crystal	space group	measured	functional	formation energy [eV atom⁻¹]
K3CoF6	Fm-3m	-	r²SCAN+U	-2.72
D03 Mg$_{3}$La	-	formation enthalpy = -53.6 kJ/mol	r2SCAN	-0.15
PaAg2	R-3m	-	r²SCAN+rVV10	0.14
Ir$_{3}$Nb	Pm$\bar{3}$m, cubic	-	PBE	-0.62
EuRuRhP2	I-4m2	-	r2SCAN	-1.11
Rb2NaAs7	P1	-	r2SCAN	-0.39
Hg2MnTeO6	R-3	-	r²SCAN+U	-1.12
Mn$_{3}$GeO$_{5}$	P$\bar{3}$1m, trigonal	-	r²SCAN+U	-1.82